Relaxed structures from a DFT study of these cases:
- an N vacancy with added H near the interface of Al2O3 on GaN(0001)
- an N vacancy near the interface of Al2O3 on GaN(0001)

They can include metastable forms and reference structures, such as a clean host or a free molecule. Learned potentials proposed many of the starting structures, and made any amorphous part.

A periodic cell (Al52Ga75H5N74O79), relaxed in r2SCAN:
285
Lattice="11.4785 0 0 -0.4415 11.47 0 -0.3313 -0.3754 23.6772" pbc="T T T"
N 7.856 5.496 0.029
N 0.794 10.09 0.033
N 8.731 2.452 0.104
N 2.523 4.002 0.082
N 10.949 4.783 0.116
N 6.534 0.168 0.236
N 0.332 1.682 0.184
N 4.75 6.264 0.153
N 1.682 7.059 0.244
N 6.96 8.555 0.15
N 3.905 9.365 0.188
N 10.044 7.833 0.283
N 9.152 10.888 0.283
Ga 5.158 1.484 0.677
Ga 2.154 2.187 0.699
Ga 7.351 3.737 0.676
Ga 4.315 4.468 0.745
Ga 10.468 3.002 0.76
Ga 1.219 5.24 0.798
Ga 9.569 6.005 0.795
Ga 6.552 6.749 0.773
Ga 3.481 7.569 0.812
Ga 0.34 8.356 0.828
Ga 5.666 9.824 0.838
Ga 2.543 10.623 0.751
Ga 10.963 11.332 0.802
Ga 8.294 0.727 0.855
Ga 8.682 9.081 0.888
N 5.178 1.436 2.666
N 2.104 2.185 2.663
N 10.487 2.956 2.708
N 7.386 3.724 2.675
N 4.305 4.486 2.704
N 1.215 5.25 2.736
N 9.593 6.013 2.742
N 6.518 6.782 2.734
N 3.429 7.554 2.747
N 2.534 10.609 2.714
N 10.944 11.36 2.743
N 8.276 0.68 2.78
N 0.344 8.322 2.759
N 8.712 9.082 2.81
N 5.639 9.844 2.773
Ga 3.426 0.924 3.345
Ga 5.631 3.21 3.339
Ga 2.547 3.96 3.34
Ga 6.496 0.175 3.378
Ga 0.343 1.686 3.353
Ga 8.711 2.474 3.372
Ga 10.917 4.737 3.363
Ga 7.825 5.495 3.369
Ga 4.75 6.268 3.365
Ga 1.663 7.035 3.382
Ga 10.051 7.795 3.393
Ga 6.948 8.559 3.422
Ga 3.86 9.341 3.386
Ga 0.788 10.098 3.409
Ga 9.167 10.873 3.407
N 6.498 0.163 5.328
N 3.417 0.915 5.302
N 0.332 1.673 5.308
N 8.711 2.449 5.328
N 5.628 3.213 5.301
N 2.543 3.951 5.287
N 10.894 4.724 5.303
N 7.821 5.51 5.324
N 4.734 6.283 5.32
N 1.644 7.014 5.32
N 10.053 7.793 5.341
N 3.852 9.329 5.339
N 6.954 8.572 5.368
N 0.774 10.08 5.351
N 9.165 10.861 5.355
Ga 4.299 4.493 5.934
Ga 1.195 5.212 5.908
Ga 8.266 0.66 5.976
Ga 5.173 1.436 5.959
Ga 2.091 2.18 5.961
Ga 10.484 2.94 5.962
Ga 7.388 3.727 5.963
Ga 9.59 6.014 5.968
Ga 6.498 6.783 5.978
Ga 3.389 7.541 5.979
Ga 0.34 8.286 6.002
Ga 8.739 9.068 5.997
Ga 5.618 9.852 5.983
Ga 2.535 10.611 5.981
Ga 10.936 11.362 5.988
N 1.156 5.13 7.819
N 8.26 0.64 7.934
N 5.163 1.448 7.912
N 2.083 2.163 7.921
N 10.477 2.905 7.917
N 7.391 3.734 7.918
N 4.296 4.518 7.884
N 9.579 6.017 7.92
N 6.488 6.806 7.932
N 3.34 7.545 7.935
N 5.613 9.864 7.936
N 2.529 10.617 7.927
N -0.532 11.34 7.938
N 0.359 8.262 7.954
N 8.764 9.059 7.952
Ga 8.707 2.429 8.541
Ga 5.609 3.236 8.521
Ga 2.542 3.954 8.5
Ga 10.862 4.705 8.534
Ga 4.698 6.322 8.543
Ga 6.971 8.604 8.542
Ga 6.479 0.193 8.595
Ga 3.412 0.919 8.583
Ga 0.326 1.642 8.599
Ga 7.815 5.533 8.568
Ga 1.583 6.865 8.632
Ga 10.095 7.767 8.632
Ga 3.834 9.332 8.558
Ga 0.787 10.049 8.6
Ga 9.18 10.858 8.583
N 8.714 2.45 10.48
N 5.603 3.297 10.462
N 2.57 4.01 10.461
N 10.819 4.724 10.507
N 7.775 5.573 10.537
N 4.623 6.439 10.49
N 7.016 8.665 10.479
N 3.868 9.422 10.497
N 9.208 10.884 10.531
N 6.449 0.28 10.57
N 3.388 0.978 10.551
N 0.32 1.639 10.591
N 10.213 7.759 10.598
N 0.82 10.072 10.55
Ga 1.189 5.37 10.772
Ga 7.389 3.743 11.033
Ga 2.076 2.269 11.136
Ga 10.463 2.935 11.108
Ga 4.321 4.62 11.055
Ga 6.438 6.894 11.092
Ga 8.84 9.088 11.102
Ga 5.647 9.918 11.082
Ga 8.273 0.67 11.189
Ga 5.092 1.586 11.217
Ga 3.206 7.716 11.171
Ga 2.545 10.663 11.186
Ga 9.549 6.037 11.26
Ga -0.512 11.279 11.272
Ga 0.619 8.273 11.374
H 8.346 0.622 12.723
O 1.09 5.131 12.705
O 7.346 3.347 12.868
O 4.898 4.878 12.857
O 6.59 7.364 12.872
O 9.073 8.981 12.944
O 5.366 9.918 12.911
O 4.624 2.151 13.04
O 1.841 2.515 12.97
O 10.427 3.021 13.053
O 9.047 6.125 13.137
O 3.866 7.499 13.074
O -0.217 10.724 13.075
O 2.604 10.83 13.099
O 0.212 7.904 13.289
H 3.163 7.954 13.566
Al 5.691 3.426 13.703
Al 0.559 3.641 13.718
Al 8.178 7.662 13.674
Al 8.791 2.902 13.849
Al 0.823 6.379 13.913
Al 5.414 8.337 13.9
Al 4.2 10.806 13.949
Al 4.075 5.811 14.142
Al 10.582 9.243 14.061
Al 2.993 2.478 14.346
Al 1.157 11.213 14.284
O 8.656 1.356 14.755
O -0.276 5.221 14.798
O 2.407 6.246 14.779
Al 9.34 5.728 14.919
O 6.993 8.603 14.896
O 5.546 0.457 14.952
O 4.094 3.976 14.958
O 4.256 9.358 14.999
O 0.422 0.859 15.098
O 5.12 6.814 15.134
O 9.626 7.621 15.119
O 3.067 0.852 15.181
O 6.572 3.007 15.241
O 8.96 4.004 15.167
O 9.472 10.265 15.221
O 1.445 3.2 15.281
O 0.768 9.735 15.258
Al 10.166 0.528 15.352
Al 7.022 1.178 15.562
O 7.543 5.932 15.666
Al 8.005 9.633 15.963
Al 6.543 7.304 16.197
Al 7.463 4.217 16.297
Al 4.497 0.87 16.453
Al 2.377 6.523 16.54
O 7.26 11.086 16.536
Al 0.695 2.018 16.555
Al -0.148 5.053 16.604
Al 4.364 4.064 16.735
Al 4.072 9.159 16.707
O 10.38 1.44 16.826
O 9.736 5.802 16.939
O 0.714 6.493 16.93
O 2.567 8.243 16.865
Al 0.99 9.188 16.899
Al 9.655 7.594 17.032
O 7.997 8.268 17.113
O 6.151 1.428 17.173
O 3.853 2.442 17.199
O 5.943 4.573 17.398
O 3.234 5.277 17.44
O 5.343 8.07 17.38
O 10.784 8.921 17.423
O 3.97 10.785 17.433
O 0.024 3.551 17.474
O 8.518 3.803 17.764
Al 9.594 2.451 17.997
Al 7.158 0.368 18.054
O 1.57 1.411 18.06
O 1.569 9.896 18.487
O 8.512 1.187 18.726
Al 9.073 5.347 18.685
Al 3.291 2.337 18.887
O 9.716 7.213 18.975
Al 5.073 7.692 19.094
Al 10.286 9.332 19.104
Al 1.545 0.02 19.198
Al 5.897 4.651 19.234
O 5.912 10.805 19.234
O 2.139 3.689 19.32
O -0.618 11.05 19.288
Al 0.322 3.482 19.37
O 10.722 4.96 19.428
Al 2.93 5.334 19.386
O 3.748 8.84 19.405
O 8.692 10.132 19.353
Al 4.093 10.684 19.353
O 10.585 2.203 19.484
O 4.651 6.028 19.452
O 1.684 6.662 19.467
O 3.406 0.64 19.58
O 4.795 3.277 19.648
Al 1.944 8.469 19.649
Al 9.868 0.515 19.673
O 7.555 5.211 19.704
Al -0.186 6.672 19.8
O 6.511 8.107 19.945
Al 7.119 9.702 19.866
O 0.115 8.517 20.066
O 1.583 -0.255 21.13
O 6.729 2.089 21.323
O 0.545 3.631 21.299
O 3.042 5.134 21.303
O 3.976 10.639 21.315
O 9.324 0.638 21.404
Al 5.231 2.934 21.544
O 5.809 4.771 21.504
O 10.782 6.32 21.541
O 2.042 8.675 21.465
O 3.41 2.293 21.569
O 8.966 3.855 21.575
O 7.242 9.774 21.636
Al 3.166 0.474 21.685
Al 7.61 5.135 21.65
O 8.023 6.928 21.724
O 4.827 7.657 21.732
O 10.03 9.273 21.734
Al 0.477 9.611 21.764
Al 8.34 2.135 21.896
Al 2.237 3.643 21.876
Al 10.612 4.519 21.912
Al 6.635 8.08 21.892
Al 4.481 5.903 21.967
Al 3.665 9.021 22.015
Al 9.633 7.532 22.135
Al 8.767 10.487 22.144
H -0.019 1.28 22.84
H 6.239 -0.24 22.892
H 1.346 6.708 22.901
N 5.261 2.863 23.643
N 3.092 0.507 23.653

A periodic cell (Al52Ga75H5N74O79), relaxed in r2SCAN:
285
Lattice="11.4785 0 0 -0.4415 11.47 0 -0.3313 -0.3754 23.6772" pbc="T T T"
N 7.86 5.491 0.035
N 0.794 10.081 0.037
N 8.738 2.446 0.107
N 2.527 3.998 0.081
N 10.953 4.778 0.116
N 6.538 0.161 0.232
N 0.336 1.676 0.185
N 4.749 6.258 0.163
N 1.684 7.055 0.249
N 6.962 8.547 0.15
N 3.904 9.358 0.188
N 10.045 7.827 0.291
N 9.153 10.879 0.286
Ga 5.16 1.474 0.673
Ga 2.158 2.183 0.697
Ga 7.356 3.73 0.671
Ga 4.315 4.462 0.748
Ga 2.544 10.617 0.749
Ga 10.474 2.999 0.76
Ga 1.222 5.236 0.797
Ga 9.576 5.997 0.798
Ga 6.555 6.743 0.773
Ga 3.482 7.564 0.817
Ga 0.342 8.35 0.833
Ga 5.667 9.817 0.832
Ga 10.965 11.326 0.801
Ga 8.298 0.722 0.853
Ga 8.683 9.073 0.89
N 5.188 1.429 2.663
N 2.115 2.185 2.663
N 10.502 2.958 2.709
N 7.4 3.72 2.669
N 4.314 4.482 2.708
N 1.228 5.252 2.737
N 9.613 6.01 2.746
N 6.531 6.779 2.735
N 2.543 10.606 2.714
N 10.956 11.358 2.743
N 8.286 0.677 2.779
N 3.439 7.551 2.753
N 0.357 8.32 2.767
N 8.725 9.078 2.811
N 5.647 9.84 2.768
Ga 3.434 0.921 3.342
Ga 5.645 3.203 3.327
Ga 2.554 3.961 3.341
Ga 6.507 0.169 3.374
Ga 0.355 1.685 3.35
Ga 8.727 2.471 3.365
Ga 10.937 4.736 3.372
Ga 7.844 5.489 3.357
Ga 4.763 6.265 3.363
Ga 1.675 7.033 3.391
Ga 10.065 7.794 3.396
Ga 6.959 8.559 3.415
Ga 3.869 9.339 3.385
Ga 0.798 10.097 3.413
Ga 9.179 10.871 3.402
N 6.515 0.154 5.325
N 3.429 0.915 5.302
N 0.349 1.677 5.305
N 8.737 2.45 5.32
N 5.653 3.206 5.286
N 2.552 3.958 5.29
N 10.93 4.73 5.319
N 7.857 5.505 5.308
N 4.76 6.279 5.321
N 1.668 7.021 5.334
N 10.076 7.798 5.348
N 3.865 9.327 5.34
N 9.185 10.864 5.349
N 6.974 8.578 5.36
N 0.79 10.083 5.36
Ga 5.192 1.432 5.944
Ga 7.414 3.726 5.947
Ga 4.32 4.478 5.908
Ga 1.224 5.228 5.942
Ga 6.541 6.782 5.946
Ga 8.286 0.662 5.963
Ga 2.106 2.185 5.957
Ga 10.507 2.945 5.966
Ga 9.619 6.017 5.967
Ga 3.418 7.541 5.983
Ga 0.363 8.291 6.015
Ga 8.758 9.074 5.992
Ga 5.627 9.844 5.985
Ga 2.553 10.61 5.988
Ga 10.95 11.372 5.986
N -0.079 -0.103 7.935
N 8.283 0.648 7.915
N 5.186 1.439 7.89
N 2.099 2.181 7.916
N 10.508 2.926 7.923
N 7.427 3.736 7.897
N 4.325 4.487 7.85
N 1.204 5.18 7.872
N 9.624 6.029 7.919
N 6.561 6.801 7.887
N 8.786 9.072 7.948
N 5.611 9.843 7.941
N 2.547 10.614 7.939
N 3.403 7.524 7.952
N 0.393 8.274 7.978
Ga 4.79 6.274 8.442
Ga 8.734 2.434 8.536
Ga 5.65 3.223 8.494
Ga 2.576 3.962 8.511
Ga 10.903 4.723 8.547
Ga 6.991 8.599 8.527
Ga 6.504 0.175 8.558
Ga 3.43 0.934 8.562
Ga 0.351 1.663 8.613
Ga 7.868 5.524 8.558
Ga 10.112 7.784 8.628
Ga 3.831 9.311 8.602
Ga 0.789 10.079 8.598
Ga 9.195 10.873 8.579
Ga 1.657 6.918 8.679
N 5.662 3.263 10.42
N 4.915 6.239 10.369
N 6.48 0.233 10.505
N 3.405 1.034 10.519
N 8.743 2.454 10.474
N 2.604 4.036 10.475
N 10.884 4.757 10.513
N 7.868 5.547 10.524
N 7.013 8.663 10.463
N 0.778 10.143 10.539
N 9.209 10.905 10.529
N 0.348 1.681 10.616
N 10.173 7.791 10.604
N 3.8 9.412 10.553
H 4.247 6.934 10.673
Ga 1.245 5.411 10.825
Ga 7.418 3.736 11.048
Ga 10.478 2.968 11.116
Ga 4.378 4.524 11.066
Ga 6.589 6.872 11.104
Ga 8.803 9.127 11.115
Ga 5.623 9.9 11.066
Ga 8.269 0.677 11.176
Ga 5.175 1.537 11.158
Ga 2.107 2.308 11.185
Ga 2.504 10.777 11.16
Ga -0.092 -0.13 11.287
Ga 9.596 6.035 11.285
Ga 0.405 8.393 11.43
Ga 2.803 8.194 11.744
H 8.303 0.632 12.71
O 1.064 5.164 12.719
O 4.842 1.924 12.936
O 7.334 3.388 12.876
O 4.796 4.767 12.895
O 6.645 7.373 12.866
O 4.027 7.461 12.863
O 5.382 9.98 12.89
O 1.852 2.566 13.032
O 9.063 9.016 12.952
O 10.4 3.042 13.055
O 9.066 6.139 13.142
O -0.23 10.728 13.082
O 2.58 10.857 13.086
O 0.104 7.903 13.329
Al 5.623 3.309 13.73
Al 0.503 3.692 13.734
Al 8.194 7.685 13.696
Al 5.368 8.37 13.831
Al 8.748 2.913 13.868
Al 4.06 6.028 13.93
Al 0.816 6.415 13.935
Al 4.207 10.883 13.915
Al 10.554 9.264 14.107
Al 1.139 11.201 14.313
Al 2.802 2.479 14.55
O 8.638 1.345 14.747
O 2.435 6.224 14.719
O -0.289 5.23 14.79
Al 9.331 5.731 14.927
O 6.967 8.622 14.887
O 5.511 0.467 15.02
O 4.103 3.662 14.985
O 4.252 9.405 14.954
O 0.386 0.849 15.129
O 5.098 6.834 15.08
O 9.577 7.626 15.135
O 2.998 0.82 15.223
O 6.622 2.982 15.236
O 8.973 4.009 15.187
O 0.723 9.72 15.268
O 9.44 10.266 15.251
Al 10.126 0.528 15.368
O 1.318 3.218 15.352
Al 7.006 1.18 15.591
O 7.53 5.93 15.685
Al 7.96 9.64 15.976
Al 6.507 7.31 16.154
Al 7.456 4.212 16.299
Al 4.473 0.857 16.494
Al 2.429 6.503 16.48
Al 0.609 1.99 16.621
Al -0.138 5.036 16.598
Al 4.065 9.164 16.65
O 7.242 11.103 16.561
Al 4.352 3.988 16.723
O 2.575 8.229 16.83
O 10.318 1.431 16.854
O 0.758 6.471 16.861
Al 0.981 9.138 16.897
O 9.754 5.807 16.953
Al 9.609 7.593 17.039
O 7.961 8.275 17.123
O 6.129 1.444 17.209
O 3.807 2.394 17.27
O 5.924 4.528 17.384
O 3.235 5.237 17.404
O 5.316 8.061 17.351
O 10.773 8.885 17.434
O 3.955 10.76 17.445
O -0.029 3.546 17.516
O 8.5 3.812 17.777
Al 9.559 2.455 18.037
Al 7.132 0.377 18.083
O 1.499 1.39 18.093
O 1.554 9.864 18.485
Al 9.064 5.347 18.695
O 8.483 1.188 18.768
Al 3.308 2.333 18.966
O 9.692 7.205 18.996
Al 5.061 7.68 19.066
Al 10.27 9.309 19.112
Al 1.525 -0.008 19.203
Al 5.89 4.64 19.212
O 5.893 10.79 19.244
O 2.131 3.681 19.332
O -0.636 11.023 19.303
Al 0.307 3.464 19.389
Al 2.918 5.327 19.366
O 4.64 6.012 19.425
O 3.734 8.813 19.42
O 8.676 10.119 19.352
Al 4.075 10.654 19.352
O 10.561 2.19 19.512
O 10.701 4.949 19.466
O 1.662 6.645 19.452
O 3.386 0.613 19.589
Al 9.853 0.497 19.683
O 4.807 3.267 19.671
O 7.537 5.204 19.708
Al 1.932 8.448 19.653
Al -0.203 6.662 19.818
O 6.49 8.091 19.937
Al 7.105 9.684 19.861
O 0.103 8.501 20.077
O 1.572 -0.276 21.136
O 6.728 2.077 21.339
O 0.539 3.616 21.31
O 3.037 5.134 21.298
O 3.966 10.621 21.318
O 9.317 0.621 21.415
O 5.802 4.768 21.523
O 2.031 8.65 21.471
O 3.4 2.283 21.551
Al 5.237 2.932 21.557
O 8.958 3.849 21.58
O 10.782 6.317 21.56
O 7.234 9.756 21.632
Al 3.157 0.456 21.68
Al 7.602 5.128 21.65
O 8.018 6.919 21.725
O 4.823 7.641 21.741
O 10.021 9.261 21.741
Al 0.469 9.594 21.768
Al 8.342 2.125 21.897
Al 2.234 3.641 21.873
Al 10.605 4.513 21.908
Al 6.626 8.066 21.889
Al 4.473 5.893 21.977
Al 3.658 9.003 22.011
Al 9.626 7.523 22.144
Al 8.757 10.472 22.146
H -0.017 1.274 22.841
H 6.244 -0.246 22.888
H 1.349 6.709 22.906
N 5.26 2.856 23.646
N 3.092 0.501 23.651

A periodic cell (Al52Ga75H5N74O79, charge -1, net moment 1 μB), relaxed in r2SCAN:
285
Lattice="11.4785 0 0 -0.4415 11.47 0 -0.3313 -0.3754 23.6772" pbc="T T T"
N 7.848 5.487 0.027
N 0.786 10.081 0.028
N 8.731 2.444 0.106
N 2.522 4.004 0.054
N 10.942 4.777 0.099
N 6.951 8.546 0.145
N 6.528 0.164 0.225
N 0.326 1.678 0.174
N 4.737 6.258 0.157
N 1.673 7.057 0.242
N 3.893 9.357 0.176
N 10.03 7.827 0.299
N 9.142 10.881 0.286
Ga 5.148 1.476 0.669
Ga 2.147 2.192 0.684
Ga 7.348 3.729 0.674
Ga 4.303 4.463 0.742
Ga 2.535 10.621 0.739
Ga 10.467 3.001 0.757
Ga 1.212 5.235 0.783
Ga 9.565 5.993 0.795
Ga 6.544 6.741 0.77
Ga 3.47 7.566 0.813
Ga 0.331 8.351 0.832
Ga 5.655 9.819 0.824
Ga 10.957 11.329 0.796
Ga 8.288 0.722 0.855
Ga 8.669 9.076 0.893
N 2.1 2.192 2.649
N 5.173 1.438 2.655
N 10.488 2.958 2.703
N 7.382 3.724 2.667
N 4.3 4.485 2.694
N 1.213 5.252 2.722
N 9.593 6.009 2.738
N 6.518 6.782 2.724
N 3.427 7.556 2.743
N 2.529 10.616 2.697
N 10.944 11.365 2.733
N 8.275 0.683 2.777
N 0.341 8.325 2.758
N 8.709 9.083 2.809
N 5.638 9.847 2.756
Ga 3.417 0.93 3.34
Ga 5.626 3.212 3.336
Ga 2.542 3.964 3.339
Ga 6.493 0.177 3.371
Ga 0.344 1.689 3.354
Ga 8.713 2.479 3.368
Ga 10.919 4.739 3.366
Ga 7.825 5.495 3.367
Ga 4.75 6.266 3.358
Ga 1.661 7.035 3.381
Ga 10.047 7.793 3.392
Ga 6.944 8.56 3.416
Ga 3.857 9.35 3.372
Ga 0.786 10.102 3.405
Ga 9.17 10.874 3.404
N 6.502 0.173 5.315
N 3.408 0.928 5.295
N 0.336 1.681 5.308
N 8.718 2.463 5.317
N 5.625 3.225 5.293
N 2.541 3.963 5.281
N 10.901 4.733 5.302
N 7.825 5.515 5.315
N 4.744 6.283 5.303
N 1.651 7.025 5.313
N 10.052 7.796 5.333
N 3.853 9.35 5.313
N 0.776 10.09 5.341
N 9.178 10.867 5.344
N 6.956 8.577 5.353
Ga 5.168 1.446 5.945
Ga 4.293 4.503 5.941
Ga 1.2 5.227 5.922
Ga 8.281 0.67 5.956
Ga 2.091 2.2 5.975
Ga 10.491 2.95 5.97
Ga 7.389 3.735 5.959
Ga 9.592 6.019 5.973
Ga 6.503 6.789 5.976
Ga 3.411 7.557 5.954
Ga 0.34 8.297 5.998
Ga 8.741 9.075 5.993
Ga 5.619 9.856 5.968
Ga 2.533 10.618 5.982
Ga 10.945 11.369 6.001
N 1.161 5.168 7.827
N 8.292 0.659 7.899
N 5.157 1.46 7.886
N 2.083 2.2 7.935
N 10.488 2.918 7.922
N 7.388 3.742 7.907
N 4.284 4.532 7.89
N 9.579 6.02 7.918
N 6.506 6.816 7.921
N 3.4 7.578 7.881
N 0.351 8.281 7.933
N 8.768 9.074 7.938
N 5.625 9.874 7.908
N 2.526 10.627 7.924
N -0.073 -0.118 7.951
Ga 6.506 0.208 8.518
Ga 8.71 2.445 8.537
Ga 5.603 3.248 8.509
Ga 2.525 3.998 8.547
Ga 10.871 4.721 8.545
Ga 6.979 8.614 8.537
Ga 3.402 0.934 8.579
Ga 0.336 1.653 8.623
Ga 7.815 5.538 8.58
Ga 4.716 6.34 8.55
Ga 1.65 6.947 8.623
Ga 10.093 7.775 8.639
Ga 3.845 9.349 8.561
Ga 0.792 10.037 8.632
Ga 9.193 10.866 8.584
N 6.514 0.31 10.445
N 5.587 3.291 10.444
N 3.369 1.003 10.534
N 8.709 2.469 10.469
N 2.513 4.108 10.538
N 10.804 4.721 10.527
N 7.761 5.564 10.545
N 4.694 6.424 10.488
N 7.009 8.693 10.476
N 3.896 9.479 10.491
N 9.222 10.892 10.533
N 0.333 1.634 10.626
N 10.131 7.761 10.59
N 0.823 9.988 10.586
Ga 1.099 5.603 10.704
Ga 4.334 4.628 11.041
Ga 5.664 9.996 11.001
Ga 5.146 1.526 11.113
Ga 10.455 2.93 11.111
Ga 7.365 3.74 11.056
Ga 6.464 6.923 11.111
Ga 8.832 9.099 11.113
Ga 8.289 0.688 11.165
Ga 2.077 2.305 11.181
Ga 2.528 10.665 11.192
Ga 9.527 6.037 11.255
Ga 3.313 7.758 11.267
Ga -0.487 11.237 11.284
Ga 0.656 8.075 11.438
H 8.33 0.652 12.7
H 2.025 4.805 12.77
O 5.456 10.254 12.835
O 7.28 3.313 12.874
O 4.824 4.729 12.922
O 1.087 5.018 12.855
O 6.645 7.439 12.9
O 4.904 1.698 12.967
O 4.181 7.657 12.978
O 9.09 9.001 12.973
O 1.828 2.519 13.067
O 10.344 2.952 13.07
O 9.017 6.098 13.138
O -0.232 10.741 13.115
O 2.571 10.92 13.082
O 0.19 7.843 13.419
Al 5.59 3.201 13.747
Al 8.222 7.663 13.698
Al 5.444 8.703 13.719
Al 0.399 3.555 13.812
Al 4.218 11.196 13.83
Al 8.688 2.86 13.878
Al 4.273 6.148 13.858
Al 10.612 9.249 14.07
Al 0.866 6.42 14.228
Al 1.162 11.181 14.311
O 2.615 6.105 14.485
Al 2.752 2.429 14.596
O -0.358 5.094 14.744
O 8.638 1.307 14.786
Al 9.332 5.677 14.896
O 6.915 8.607 14.929
O 4.352 9.565 14.917
O 4.127 3.478 14.992
O 5.539 0.532 15.116
O 9.551 7.559 15.125
O 0.411 0.843 15.17
O 3.028 0.786 15.239
O 8.913 3.988 15.18
O 6.633 2.967 15.253
O 0.744 9.714 15.27
O 9.457 10.237 15.289
Al 10.15 0.511 15.385
O 1.305 3.204 15.392
O 4.885 6.577 15.465
Al 7.036 1.193 15.668
O 7.534 5.938 15.76
Al 7.952 9.634 15.995
O 0.972 6.534 16.231
Al 2.835 6.535 16.21
Al 6.453 7.289 16.191
Al 7.438 4.206 16.313
Al 4.492 0.89 16.546
Al 0.017 5.064 16.53
Al 4.137 9.263 16.596
O 7.242 11.089 16.61
Al 0.611 2.002 16.671
Al 4.354 3.967 16.701
O 10.313 1.507 16.841
O 2.703 8.234 16.759
Al 1.053 9.03 16.839
O 9.923 5.809 16.992
Al 9.604 7.565 16.991
O 7.99 8.279 17.139
O 6.166 1.478 17.289
O 3.807 2.395 17.328
O 5.92 4.484 17.403
O 3.189 5.201 17.356
O 5.366 8.178 17.38
O 10.853 8.752 17.426
O 0.095 3.63 17.547
O 3.98 10.796 17.487
O 8.526 3.838 17.778
Al 7.13 0.359 18.13
O 1.49 1.373 18.108
Al 9.517 2.446 18.064
O 1.566 9.815 18.447
Al 9.09 5.351 18.707
O 8.493 1.167 18.796
Al 3.351 2.34 19.035
O 9.671 7.193 19.031
Al 5.053 7.698 19.058
Al 10.281 9.272 19.066
Al 1.538 -0.046 19.167
Al 5.889 4.641 19.217
O -0.628 10.994 19.241
Al 2.894 5.344 19.284
O 1.592 6.641 19.329
O 8.695 10.094 19.344
O 5.904 10.765 19.285
Al 0.323 3.466 19.394
O 2.155 3.678 19.37
O 4.622 6.018 19.363
Al 4.085 10.642 19.376
O 10.574 2.185 19.492
O 10.684 4.934 19.544
O 3.724 8.805 19.453
O 3.387 0.597 19.602
Al 1.917 8.437 19.638
Al 9.882 0.475 19.681
O 4.839 3.257 19.703
O 7.54 5.199 19.708
Al -0.236 6.666 19.855
O 6.489 8.063 19.942
Al 7.128 9.645 19.854
O 0.093 8.502 20.087
O 1.564 -0.306 21.111
O 6.731 2.062 21.346
O 0.535 3.599 21.311
O 3.012 5.179 21.267
O 3.956 10.613 21.328
O 9.337 0.613 21.411
O 3.392 2.285 21.525
O 5.79 4.782 21.514
O 2.019 8.611 21.462
Al 5.248 2.93 21.569
O 8.948 3.839 21.577
Al 7.595 5.125 21.649
O 10.79 6.331 21.591
O 7.245 9.738 21.625
Al 3.142 0.45 21.669
O 8.017 6.912 21.729
O 4.818 7.635 21.737
Al 2.236 3.66 21.839
O 10.018 9.256 21.756
Al 0.459 9.574 21.763
Al 8.346 2.116 21.9
Al 10.598 4.511 21.883
Al 6.621 8.056 21.891
Al 4.454 5.896 21.976
Al 3.645 8.988 21.999
Al 8.756 10.466 22.149
Al 9.615 7.527 22.159
H -0.029 1.279 22.83
H 6.234 -0.239 22.881
H 1.338 6.714 22.9
N 3.08 0.506 23.635
N 5.252 2.858 23.634
